Computed values

Q: What does r2SCAN+rVV10 give for the reaction O-H* + SiMe3(NEt2) → O-SiMe3* + HNEt2 (SiMe3(NEt2) = (diethylamino)trimethylsilane) on amorphous SiO2 with 4.1 OH per nm² (1.45 nm² cell) (remark: one patch of a glass that a learned potential made; the reference surface relaxed to a lower form; the slab has a lower form)?
A: The atoms-in-molecules (AIM) charge of the reacting O atom at the transition state is -1.64 e, the atoms-in-molecules (AIM) charge of the reacting H atom at the transition state is 0.39 e, the atoms-in-molecules (AIM) charge of the reacting Si atom at the transition state is 2.99 e and the atoms-in-molecules (AIM) charge of the reacting N atom at the transition state is -1.16 e.

Q: What does r2SCAN+rVV10 give for the reaction O-H* + MoCl5 → O-MoCl4* + HCl at a full inhibitor layer of hexanethiol (bound by HexSH + OH* → C6H13S* + H2O; 4.5 per nm²), less one molecule per cell, on amorphous Al2O3 with 7.2 OH per nm² (1.11 nm² cell) (remark: one patch of a glass that a learned potential made; the slab has a lower form)?
A: The atoms-in-molecules (AIM) charge of the reacting O atom at the transition state is -1.23 e, the atoms-in-molecules (AIM) charge of the reacting H atom at the transition state is 0.50 e, the atoms-in-molecules (AIM) charge of the reacting Mo atom at the transition state is 2.18 e and the atoms-in-molecules (AIM) charge of the reacting Cl atom at the transition state is -0.50 e.

Task: estimate the r2SCAN+rVV10 result for the reaction HfCl4 → HfCl3* + Cl* on hydroxylated monoclinic HfO$_{2}$(-111) slab with a terminal OH density of 2.3 nm⁻² and a bridging OH density of 2.3 nm⁻² (surface cell area 1.31 nm²) (remark: other bonds change too).
Answer: atoms-in-molecules (AIM) charge of the reacting O atom at the transition state -1.40 e and atoms-in-molecules (AIM) charge of the reacting Cl atom at the transition state -0.69 e